BaTa$_{4}$O$_{6}$ (P4/mmm) by r²SCAN → reflectivity at 450 nm 38 %, reflectivity at 550 nm 37 %, reflectivity at 633 nm 37 %, reflectivity at 650 nm 38 %
Sr3CaAu6Sn4 (R-3m) by r²SCAN → absorptive part of the interband relative permittivity at 3 eV 7.7, absorptive part of the interband relative permittivity at 5 eV 6.5
SrIr$_{2}$O$_{6}$ (P$\bar{3}$1m) by r²SCAN → electron effective mass for density of states calculations 5.8 m0, conduction band effective density of states N$_{c}$ at 300 K 3.5e+20 per cm³, CB1–CB2 separation within the CBM spin channel 0.00 eV, hole eff. mass 3.6 m0, hole DOS effective mass 7.0 m0, valence-band effective DOS at 300 K 4.6e+20 per cm³
Tl$_{2}$Mg$_{3}$Br$_{8}$ (C2/m) by r2SCAN+rVV10 → average electron effective mass 1.40 m0
BaCaMnS$_{3}$ (Pnma) by r²SCAN → net magnetic moment μ 0.00 Bohr magnetons per atom
Rb$_{4}$BeAs$_{2}$ (R$\bar{3}$m) by r2SCAN+rVV10 → energy separation between the two highest valence bands 0.12 eV
C$_{9}$H$_{12}$O$_{5}$ (P2$_{1}$) by r2SCAN+rVV10 → energy separation between the two highest valence bands 0.00 eV
CsUH2Cl8 (P-1) by r2SCAN+rVV10 → H–Cl nearest-neighbor distance 1.30 Å, U–Cl nearest-neighbor distance 2.51 Å, Cs–Cl nearest-neighbor distance 3.63 Å
Ta$_{5}$Mo$_{4}$Cr (P4/mmm) by r²SCAN → worst-axis ρ$_{0λ}$ 10.5 ×10⁻¹⁶ Ω m², transport spin polarisation 3 %
Ti$_{4}$InSn (C2/m) by r²SCAN → atomic volume 18.3 Å3/atom
cadmium sulfide (CdS) (P4$_{2}$/mnm) by r2SCAN+rVV10 → electron effective mass for density of states calculations 0.17 m0, conduction band effective density of states N$_{c}$ at 300 K 1.8e+18 per cm³, energy difference between the first and second conduction bands 1.79 eV, hole eff. mass 1.4 m0, hole DOS effective mass 2.6 m0, valence-band effective DOS at 300 K 1.1e+20 per cm³ [observed: CdS (wurtzite, P63mc): hole mass = 0.8 m_e]
Lu3Mg2CrS8 (R-3m) by r2SCAN shifted to the HSE06 gap → long-wavelength index of refraction 2.34, ε$_{inf}$ 5.46, index of refraction n for 589 nm light 2.48, static electronic birefringence 0.018, birefringence value (Δn) at λ = 589 nm 0.030, lowest photon energy with direct absorption coefficient α$_{dir}$ ≥ 1 μm⁻¹ 2.77 eV
Mg$_{2}$PdGa$_{2}$ (C2/m) by r²SCAN → reflectivity at 450 nm 58 %, reflectivity at 550 nm 63 %, reflectivity at 633 nm 69 %, reflectivity at 650 nm 70 %
HgIn6Te4 (P-1) by r2SCAN+rVV10 → modulus of rigidity 11.8 GPa, modulus of elasticity 31.9 GPa, negative ratio of transverse to axial strain 0.35, crystal density 6.95 g/cm³, B 35.5 GPa, universal anisotropic index 1.9
CaGeF6 (R-3) by r²SCAN → K$_{0}$ 12 GPa
schafarzikite-type zinc antimonite by r²SCAN → average electron effective mass 1.50 m0